PBEsol on HSE06 geometries predicts that hafnium-site ruthenium in monoclinic HfO2 (P2_1/c, monoclinic) (charge -1, spin 1/2, about C1 symmetry, nucleus: Ru with 6 O at 1.99 to 2.23 Å, part of the defect and with the most spin) (remark: transition-metal guests' couplings missed their lab check; the orbital term is left out, and may be large) has a one third of the trace of the ¹⁰¹Ru hyperfine tensor of 44.7 MHz and a dipolar hyperfine coupling T of ruthenium-101 (A∥ = a_iso + 2T) of -31.6 MHz.